Task: estimate the r²SCAN result for solute Mn atoms in iridium monosilicide (Pnma, orthorhombic) (rich limits set by the pure elements or spontaneous vacancies, ignoring other compounds) (remark: this method missed its lab check).
Answer: Q (V_Ir mechanism, equilibrium, Ir-rich, from the most stable site) 4.38 eV and equilibrium activation energy Q for diffusion via Ir vacancies in the Si-rich limit, measured from its lowest-energy site 2.86 eV